Formula & System & Method & Remark & Isotropic ¹¹⁵In HFCC [MHz] & Smallest-magnitude principal value of the ¹¹⁵In hyperfine tensor [MHz] & Middle eigenvalue of the In-115 hyperfine matrix (ordered by magnitude) [MHz] & Largest-magnitude eigenvalue of the In-115 hyperfine matrix [MHz] \\
\hline
amorphous InGaZnO$_{4}$ with a low mass density of 5.24 g cm⁻³ & In atom (neighbours O at 2.04, 2.11, 2.16 and 2.51 Å; nearest metal Zn at 3.05 Å; 1.94 Å from the defect) with the most spin in its sphere at an O vacancy with one H 4.1 Å away (charge 0; as H on metal; the missing O was bonded to 2 In and 1 Zn; the metals nearest to the vacant site are In at 1.8 Å, In at 1.9 Å, Zn at 2.2 Å, Zn at 2.5 Å and In at 3.5 Å) & r2SCAN & not checked against measurements; a learned potential made the glass; this method's Ga and In couplings were 30 to 70% too small in two measured radicals; the isotropic part lacks core polarization; this form is never the stable one in HSE06 & 2695 & 2620 & 2624 & 2840 \\